- AuGa2 (space group Fm-3m), neutral Au vacancy, 24-atom cell: DFT (r2SCAN) (remark: doubtful) density of states N(E) averaged over approximately EF ± 0.4 eV 0.324 states/eV per atom
- PdInSn (space group P3m1, trigonal), neutral tin monovacancy (V_Sn), 27-atom supercell: WC density of states N(E) averaged over approximately EF ± 0.4 eV 0.462 states/eV per atom